First-principles data

According to PBE0-D4//rev-vdW-DF2, solid Hf(C6H10NO2)2(OtBu)2 (C6H10NO2 has SMILES CC([O-])=CC(=O)N(C)C) (molecular crystal, C2/c symmetry, primitive-cell Z = 2, hypothetical structure with the Ti analogue as template) (remark: the same calculation in rev-vdW-DF2 missed its lab check on differences between like compounds; melting and decomposition are ignored; this method overstates metal-organics' vapor pressures, on average over tenfold; a very soft mode may overstate the entropy and pressure) has a log10 of the vapor pressure in Pa (25 °C) of -0.7, a log10 of the vapor pressure in Pa (75 °C) of 2.5, a log10 of the vapor pressure in Pa (125 °C) of 4.9, a log10 of the vapor pressure in Pa (175 °C) of 6.7 and a sublimation temperature at a vapor pressure of 1 Torr of 342 K.
According to r²SCAN-D4//rev-vdW-DF2, solid Hf2(C8H14NO2)2(OiPr)6 (C8H14NO2 has SMILES COCCN=C(C)C=C(C)[O-]) (molecular solid of P-1 symmetry, primitive cell containing 1 formula unit, packing assumed from the corresponding zirconium compound) (remark: the same calculation in rev-vdW-DF2 missed its lab check on differences between like compounds; melting and decomposition are ignored; this method overstates metal-organics' vapor pressures, on average over tenfold) has a log10 of the vapor pressure in Pa (25 °C) of -5.1, a log10 of the vapor pressure in Pa (125 °C) of 1.5, a log10 of the vapor pressure in Pa (175 °C) of 3.8, a log10 of the vapor pressure in Pa (225 °C) of 5.5 and a sublimation temperature at a vapor pressure of 1 Torr of 410 K.
At the rev-vdW-DF2 level, solid Cd(C8H18O4)(hfac)2 (C8H18O4 has SMILES COCCOCCOCCOC) (molecular crystal, space group Pna21, 4 formula units per primitive cell) (remark: this method missed its lab check on differences between like compounds; melting and decomposition are ignored; this method overstates metal-organics' vapor pressures, on average over tenfold; a very soft mode may overstate the entropy and pressure; this functional's sublimation energies depend on the pseudopotentials) shows a log10 of the vapor pressure in Pa (25 °C) of -3.6, a log10 of the vapor pressure in Pa (75 °C) of -0.4, a log10 of the vapor pressure in Pa (125 °C) of 2.0, a log10 of the vapor pressure in Pa (175 °C) of 3.9 and a sublimation temperature at a vapor pressure of 1 Torr of 401 K.
According to r²SCAN-D4//rev-vdW-DF2, solid Cr(C8H10O2)(CO)3 (C8H10O2 has SMILES COc1cccc(OC)c1) (crystalline molecular solid, Pnma symmetry, primitive-cell Z = 8) (remark: the same calculation in rev-vdW-DF2 missed its lab check on differences between like compounds; melting and decomposition are ignored; this method overstates metal-organics' vapor pressures, on average over tenfold; the volume may be wrong, to judge by measurements) has a log10 of the vapor pressure in Pa (25 °C) of -3.1, a log10 of the vapor pressure in Pa (100 °C) of 0.9, a log10 of the vapor pressure in Pa (150 °C) of 2.7, a log10 of the vapor pressure in Pa (200 °C) of 4.2 and a sublimation temperature at a vapor pressure of 1 Torr of 405 K.
According to r²SCAN-D4//rev-vdW-DF2, solid Mn2(C4H14NSi2)4 (C4H14NSi2 has SMILES C[SiH](C)[N-][SiH](C)C) (molecular crystal, space group P-1, 1 formula unit per primitive cell) (remark: the same calculation in rev-vdW-DF2 missed its lab check on differences between like compounds; melting and decomposition are ignored; this method overstates metal-organics' vapor pressures, on average over tenfold; the crystal's bond lengths may be wrong, to judge by measurements; a very soft mode may overstate the entropy and pressure) has a log10 of the vapor pressure in Pa (25 °C) of -5.5, a log10 of the vapor pressure in Pa (150 °C) of 2.1, a log10 of the vapor pressure in Pa (200 °C) of 4.0, a log10 of the vapor pressure in Pa (250 °C) of 5.6 and a sublimation temperature at a vapor pressure of 1 Torr of 423 K.